Computed values

Compound; Symmetry; Theory; Volume [Å³ per atom]
Sr₂CaPt₂; Immm; r²SCAN; 28